tetragonal Rb2Mg2H4ClF (space group I4/mmm, no. 139)
functional: LDA
remark: doubtful: it includes the strain energy of another functional's geometry
mixing enthalpy with respect to P4/mmm RbMgH2F and P4/mmm RbMgH2Cl: 21.34 meV per atom